DFT results

- CoNiSi4 (space group Pmmn), neutral nitrogen interstitial, 24-atom supercell, elemental reference states: SevenNet-0 (machine-learned potential) formation energy 1.02 eV
- Ag3Li3Ga2 (space group P-6m2), neutral missing gallium atom (site 1 of 2), 24-atom supercell, elemental reference states: SevenNet-0 (machine-learned potential) formation energy 0.76 eV
- La8Te (space group P-62m), neutral missing lanthanum atom (13-fold site), 27-atom supercell, Te-rich conditions: DFT-PBE (remark: doubtful: it includes the strain energy of another functional's geometry) formation energy 0.73 eV
- ordered Si2.5Ge0.5N4 (space group Pm), neutral germanium antisite on the silicon site (site 2 of 5), 42-atom supercell, elemental reference states: DFT-PBEsol (remark: doubtful: it includes the strain energy of another functional's geometry) formation energy 2.74 eV
- WMoGeSi3 (space group P4mm), neutral W-on-Si antisite (next to 4 Ge, 4 Mo, 1 Si and 1 W), 24-atom cell, from the pure elements: DFT-PBE (remark: doubtful: it includes the strain energy of another functional's geometry) formation energy 3.91 eV
- akdalaite (HAl5O8), neutral missing oxygen atom (site 3 of 4), 28-atom supercell, elemental reference states: DFT-r2SCAN formation energy 7.41 eV
- NbPO5 (space group P4/nmm), neutral missing niobium atom, 28-atom supercell, elemental reference states: DFT-PBEsol formation energy 18.58 eV
- TaWSe2Te2 (space group P3m1), neutral missing selenium atom (next to 3 W), 24-atom supercell, elemental reference states: PET-OMAD-S (machine-learned potential) (remark: doubtful: it includes the strain energy of another functional's geometry) formation energy 3.77 eV